Calculated properties

| compound | symmetry | case | functional | r2SCAN electronic specific heat coefficient γ, including any spin-orbit correction [mJ/(mol K²)] |
|---|---|---|---|---|
| Ba1 Si2 | I4₁/amd | spin-orbit: if heavy | r²SCAN with the coupling to phonons | 3.32 |